glassy SiO$_2$, one HF molecule, at one cell's bottleneck, in a ring of 10 Si and 10 O atoms, centred 2.34 Å from the nearest atom of the undisturbed glass, closest contact H to O 1.68 Å
functional: PBE0-D3(BJ) on r²SCAN+rVV10 geometries
remark: not checked against measurements; a learned potential made the glass
energy barrier for permeation from the gas phase to the highest saddle point on the most favourable path through the glass: 0.12 eV
migration barrier from the lowest-energy site to the highest saddle point on the most favorable path through the glass: 0.51 eV